Task: estimate the SCAN result for a neutral Br vacancy in Rb2MgCl2Br2 (I4/mmm) (35-atom cell, from the pure elements) (remark: doubtful: it includes the strain energy of another functional's geometry).
Answer: E_form 4.46 eV

Q: What does vdW-DF give for a neutral vacant oxygen site (Va_O) (site 1 of 4) in orthorhombic Hf2N2O3Ti (#38) (48-atom supercell, referenced to the pure elements) (remark: doubtful: it includes the strain energy of another functional's geometry)?
A: The E_form is 6.42 eV.

Task: estimate the optB88-vdW result for neutral antisite antimony on the gallium sublattice (Sb_Ga) (site 5 of 5) in trigonal AsGa5InSb5 (#156) (36-atom supercell, referenced to the pure elements) (remark: doubtful: it includes the strain energy of another functional's geometry).
Answer: E_form 1.91 eV

Task: estimate the PET-OMat-S (machine-learned potential) result for neutral antisite yttrium on the scandium sublattice (Y_Sc) in Y3Sc2Al3O12 garnet (80-atom supercell, referenced to the pure elements).
Answer: E_form 0.48 eV

Q: What does r2SCAN meta-GGA give for a neutral vacant aluminum site (Va_Al) (site 2 of 3) in tetragonal ordered AlP0.4Sb0.6 (#119) (50-atom supercell, referenced to the pure elements)?
A: The E_form is 2.51 eV.

Q: What does rVV10 give for a neutral chlorine self-interstitial (Cl_i) in monoclinic MnCl4 (manganese(IV) chloride) (#15) (manganese-rich, 30 atoms/cell)?
A: The E_form is 2.32 eV.

Task: estimate the DFT (PBEsol) result for a neutral B vacancy in LaFeCoB2 (I-4m2) (25-atom cell, from the pure elements).
Answer: E_form 2.96 eV

Q: What does MACE-MPA-0 (machine-learned potential) give for a neutral antimony self-interstitial (Sb_i) in tetragonal Hf2Ni4Sb4Zr (#121) (33-atom supercell, referenced to the pure elements)?
A: The E_form is 0.65 eV.

Task: estimate the r2SCAN meta-GGA result for a neutral Ni vacancy (next to 4 Cr and 8 Ni) in CrMnNi6 (P4/mmm) (32-atom cell, from the pure elements).
Answer: E_form 2.06 eV

Q: What does rVV10 give for a neutral vacant tellurium site (Va_Te) (site 3 of 3) in triclinic Hf2S5Te3Zr2 (#1) (24-atom supercell, referenced to the pure elements) (remark: doubtful: it relaxed to a cell whose proportions differ from the given one's by over 8%)?
A: The E_form is 2.76 eV.

Q: What does DFT (PBEsol) give for neutral antisite silver on the gallium sublattice (Ag_Ga) in orthorhombic Ag2GaSnSr (#44) (25-atom supercell, referenced to the pure elements)?
A: The E_form is 0.63 eV.

Q: What does r2SCAN+rVV10 give for a neutral vacant indium site (Va_In) in cubic CoInSb (#216) (24-atom supercell, referenced to the pure elements)?
A: The E_form is 1.49 eV.

Task: estimate the SevenNet-l3i5 (machine-learned potential) result for neutral antisite aluminum on the gallium sublattice (Al_Ga) in monoclinic AlGaSSe2 (#9) (30-atom supercell, referenced to the pure elements).
Answer: E_form -0.78 eV

Task: estimate the DFT (PBEsol) result for a neutral vacant gallium site (Va_Ga) (site 5 of 5) in monoclinic AlGa5N6 (#6) (24-atom supercell, referenced to the pure elements) (remark: doubtful).
Answer: E_form 7.33 eV

Task: estimate the DFT (PBEsol) result for a neutral indium self-interstitial (In_i) in monoclinic InS4Zr2 (#10) (28-atom supercell, referenced to the pure elements).
Answer: E_form -0.02 eV

Q: What does HSE06 hybrid DFT give for a neutral vacant hydrogen site (Va_H) in cubic Cs4F3H (#221) (32-atom supercell, referenced to the pure elements) (remark: doubtful: it includes the strain energy of another functional's geometry)?
A: The E_form is 1.02 eV.